Simulation summary

Calculations on P substituting for Si (site 1 of 3) in GeSi5C5Sn (P3) (1 in 15) with LDA (remark: doubtful: it includes the strain energy of another functional's geometry) yield a ΔE_sub of 1.58 eV.
Calculations on Au substituting for Ag (site 3 of 4) in Ag7Al (Pmmm) (1 in 28) with r2SCAN (remark: doubtful) yield a ΔE_sub of -0.20 eV.
Calculations on substitutional Nb on the Te site in monoclinic K2TeS3 (No. 14) (site fraction 1/4) with r2SCAN yield a ΔE_sub of -2.85 eV.
With PBEsol, we obtain for substitutional Bi on the Ge site in tetragonal AuZr4Ge (No. 124) (site fraction 1/4) a ΔE_sub of 1.50 eV.
With PET-OMAD-S (machine-learned potential), we obtain for Pb substituting for Ag in KAgSe (P4/nmm) (1 in 8) a ΔE_sub of 0.52 eV.
Calculations on Sr substituting for La in LaSbO4 (C2/c) (1 in 8) with HSE06 yield a ΔE_sub of 4.79 eV.
Calculations on substitutional Fe on the Au site in δ-SnAu (site fraction 1/16) with LDA (remark: doubtful: it includes the strain energy of another functional's geometry) yield a ΔE_sub of 1.07 eV.
With HSE06, we obtain for Ti substituting for Mg in Mg2GeO4 (I41/amd) (1 in 8) (remark: doubtful: it includes the strain energy of another functional's geometry) a ΔE_sub of 1.31 eV.
Calculations on substitutional Ru on the Fe site (site 3 of 5) in monoclinic Pt8Co3Fe5 (No. 6) (site fraction 1/10) with MACE-MPA-0 (machine-learned potential) yield a ΔE_sub of 0.70 eV.
Calculations on substitutional Bi on the Pt site in 1T-PtSe2 (site fraction 1/9) with r2SCAN (remark: doubtful: it includes the strain energy of another functional's geometry) yield a ΔE_sub of 1.28 eV.
With PBEsol, we obtain for substitutional B on the C site (site 2 of 3) in tetragonal NbSi4C5 (No. 119) (site fraction 1/25) a ΔE_sub of 1.33 eV.
With SOGGA, we obtain for Sb substituting for Ir in Ti3IrO (I4/mcm) (1 in 8) (remark: doubtful: it includes the strain energy of another functional's geometry) a ΔE_sub of 0.82 eV.